Computed values

Au3 Ge1 P7 [P21/m]; r²SCAN; B0: 97 GPa